Simulation summary

interstitial Si near the interface of HfO2/SiO2 on Si(001), 2.5 Å into the amorphous HfO2 from interface 2, the first interface of SiO2 with HfO2, bonded to 1 Hf + 3 O at charge +2, bonded to 1 Hf + 3 O at charge 0; hybrid DFT (HSE06) (remark: one site in one model; shallow levels aren't counted; includes a wider rearrangement of the stack); charge state stable for all Fermi levels in the Si band gap: 2 e